[optB86b-vdW] orthorhombic TlHClF (Ima2): energy of formation = -1.35 eV per atom